* InScYN₃ (Imm2, No. 44): PW91 calculated energy band gap 1.1 eV
* Zr3CN2 (P-3m1), neutral B interstitial, 24-atom cell, from the pure elements: DFT-PBE (remark: doubtful: it includes the strain energy of another functional's geometry) ΔE_f 3.9 eV
* MgAl2N2 (R-3m), (11-20) surface, 9.1 Å film: PET-OMat-S (machine-learned potential) surface energy σ 1.8 J/m^2
* Al₃PdNi₂Y₃ (P6̄, No. 174): DFT-PBEsol mean atomic volume 18 Å3/atom
* Al₂PtCo (P4/mmm, No. 123), (110) surface, 6.4 Å thin film: DFT (LDA) average DOS within approximately ±0.2 eV of the Fermi level 0.543 states/eV per atom, max. atomic spin moment m_s 0.002 Bohr magnetons
* alpha′-digallium trisulfide (Cc, No. 9), (010) surface, 13.1 Å thin film: DFT-PBEsol calculated smallest direct gap 1.663 eV; vs experimental value: bulk Ga2S3 (Cc): band gap = 3.4 eV
* Cs2PdC2 (P-3m1), (11-20) surface, 8.6 Å film: hybrid DFT (HSE06) CBM depth below vacuum 1.5 eV
* ZrSc₂As₂Se₂ (Pmmm, No. 47), substitutional Sn impurity at the Sc site (Sn(Sc)) (next to 4 As and 2 Se), biaxial ε_∥ = +4.5% on (010) ≡ {001}_tet, 12.5% Sn: DFT-PBEsol average DOS within approximately ±0.4 eV of the Fermi level 0.459 states/eV per atom
* ordered NbS₀.₇₅Se₁.₂₅ (P3m1, No. 156), substitutional As impurity at the Se site (As(Se)) (site 5 of 5), substitution level 1/15: PET-OMAD-S (machine-learned potential) (remark: doubtful: it includes the strain energy of another functional's geometry) substitution energy 1.5 eV
* Bi₄Sb₂Te₉ (C2/m, No. 12), 2D form, number of layers: 2: rVV10 CBM depth below vacuum 4.7 eV
* Ge₂BiSbTe₂Se₃ (Cm, No. 8): SevenNet-0 (machine-learned potential) formation energy per atom -0.2 eV atom⁻¹
* ZrHf₆C₇ (R3̄m, No. 166), substitutional Sc impurity at the Hf site (Sc(Hf)) (site 2 of 3), 16.7% Sc-doped: DFT-PBE lattice parameter a 3.294 Å, length of lattice vector c 56.58 Å, average distance from the impurity site to the 6 nearest atoms 2.358 Å, per-atom volume change ΔV/V_0 0.283 %
* Zn₃V (Pm3̄m, No. 221), substitutional Nb impurity at the vanadium site (Nb(V)), substitution level 1/8: RPBE average DOS within approximately ±0.4 eV of the Fermi level 0.480 states/eV per atom
* TiMoS2Se2 (P3m1): PBE+D3(BJ) average DOS within approximately ±0.4 eV of the Fermi level 0.273 states/eV per atom
* SnPbSSe (R3m, No. 160), (112̄0) surface, 6.3 Å thin film: HSE06@PBE calculated smallest direct gap 1.068 eV
* NiFeB₂ (Pmc2₁, No. 26), (010) surface, 11.8 Å thin film: DFT (r2SCAN) (remark: doubtful) average DOS within approximately ±0.2 eV of the Fermi level 0.613 states/eV per atom
* MoSTe, neutral Te monovacancy (V(Te)) in a sheet, +1% in-plane biaxial strain, 36-atom supercell, referenced to the pure elements: DFT-PBEsol (remark: doubtful: it includes the strain energy of another functional's geometry) ΔE_f 2.3 eV
* NiW₂ (I4/mmm, No. 139): RPBE formation energy per atom 0.3 eV atom⁻¹
* wurtzite aluminium nitride (P6₃mc, No. 186), (101̄0) surface, 8.1 Å thin film: HSE06@PBE ionisation energy 6.6 eV; vs experimental value: AlN (P63mc): ionisation energy = 9.5 eV (air-exposed epitaxial film, unchanged after sputter and anneal, synchrotron ARUPS)
* GeSc₂Se₂Te₂ (Imm2, No. 44), (100) surface, 8.6 Å thin film: PET-OMAD-S (machine-learned potential) surface energy σ 0.3 J/m^2
* CoTiGe (P6̄2m, No. 189): revPBE calculated energy band gap 0.0 eV
* ZnRu₂Ge (P4/mmm, No. 123): DFT (r2SCAN) average DOS within approximately ±0.4 eV of the Fermi level 0.832 states/eV per atom
* Ga5AlSbP5 (Cm): DFT-PBE mean atomic volume 22 Å3/atom
* ordered Si₀.₅Ge₀.₁₂₅Sn₀.₃₇₅ (P2, No. 3), substitutional As impurity at the Sn site (As(Sn)) (next to 2 Si and 2 Sn), substitution level 1/12: DFT-PBE lattice parameter a 5.892 Å, lattice parameter b 5.933 Å, length of lattice vector c 5.923 Å, average distance from the impurity site to the 4 nearest atoms 2.594 Å, per-atom volume change ΔV/V_0 -1.310 %
* FePt2Ni (Pmm2): DFT-PBEsol average DOS within approximately ±0.4 eV of the Fermi level 0.908 states/eV per atom, DOS spin polarization near E_F -47.53 %, max. atomic spin moment m_s 2.975 Bohr magnetons
* MoSnSSe₃ (Cm, No. 8), 2D form, 1 ML: DFT (LDA) calculated energy band gap 0.0 eV
* SnZnNa₂O₄ (C2/m, No. 12), (010) surface, 7.9 Å thin film: DFT-PBEsol surface energy σ 1.3 J/m^2
* PbSn₃Ba₄S₈ (P1, No. 1): HSEsol calculated energy band gap 2.3 eV
* GaAl2PAs2 (P3m1), neutral Cu interstitial, 24-atom cell, from the pure elements: DFT (r2SCAN) (remark: doubtful: it includes the strain energy of another functional's geometry) ΔE_f 2.2 eV
* Ti₂GeO₆ (C2, No. 5): rigid-ion Morse (force field) (remark: doubtful) mean atomic volume 18 Å3/atom
* CoMn₂ (Fmmm, No. 69), (001) surface, 12.0 Å thin film: DFT-PBEsol avg. NN distance r_NN 2.386 Å, height difference between the highest and lowest nuclei in the film 9.999 Å, minimum atomic pair distance r_min 2.378 Å
* Ga5AsSb4 (I-4m2): PET-MAD-S 1.6 (machine-learned potential) bulk modulus K 52 GPa